Simulation summary

an O vacancy with added 2 F near the interface of amorphous HfO2 on amorphous InGa3Zn2O8, 6.3 Å into the amorphous InGa3Zn2O8 from interface 1; r2SCAN meta-GGA (remark: one site in one model; a nearby site is lower; a lower state of another sort isn't counted; a lower structure may be missing; not checked against measurements); binding energy (positive if bound) relative to 2 separate atoms of interstitial F 5.4 Å into the amorphous InGa3Zn2O8 (Fermi level at the VBM of amorphous InGa3Zn2O8) 0.40 eV; binding energy (positive if bound) relative to 2 separate atoms of interstitial F 5.4 Å into the amorphous InGa3Zn2O8 (Fermi level at mid-gap of amorphous InGa3Zn2O8) 3.27 eV